At the HISS level, B on Be's site in wurtzite BeO (P63mc) (net spin 1 μB at charge -2 and 0 μB at charge -3, in a metastable form at charge -3) (remark: it has rearranged away from the named sites; one charge is never the lowest (negative U); such values missed their lab check) shows an E_rel (q = -2, from the q = -3 geometry) of 2.19 eV, a Huang–Rhys factor on the q = -2 potential energy surface, starting from the q = -3 structure of 32, an energy of the effective phonon mode at charge -2, 1D configuration coordinate for the -2/-3 transition of 62 meV, an E_rel (q = -3, from the q = -2 geometry) of 1.99 eV, a Huang–Rhys factor on the q = -3 potential energy surface, starting from the q = -2 structure of 28 and an energy of the effective phonon mode at charge -3, 1D configuration coordinate for the -2/-3 transition of 64 meV. According to LAK on r²SCAN geometries, a Zn atom (bonded to 3 O; to 4 O without the defect; 1.67 Å from the defect) at an O vacancy (charge 0; the missing O was bonded to 2 In and 2 Zn; nearest metals Zn at 1.7 Å, In at 1.9 Å, In at 2.3 Å, Zn at 2.3 Å and Zn at 2.9 Å) in non-crystalline In-Zn oxide of metal composition In:Zn = 1:5 (remark: such values missed their lab check; a learned potential made the glass; it may ionize in a larger cell) has a nuclear quadrupole coupling constant C_Q of ⁶⁷Zn of -15.1 MHz. At the DD-PBE0 on HSE06 geometries level, Be on B's site next to Be on B's site in BN (F-43m) (charge -1, spin 1/2, about C2v symmetry) shows a summed spin population Σρ(B) of -0.01 electrons, a summed spin population Σρ(Be) of 0.05 electrons and a summed spin population Σρ(N) of 0.96 electrons. At the PBEsol level, boron arsenide (No. 216) (in biaxial tension in (110), equal strains in the plane, free along its normal) (remark: not checked against measurements) shows a biaxial σ_ideal (true stress, first peak) of 27.5 GPa and a nominal equibiaxial strain at the stress maximum of 16 %.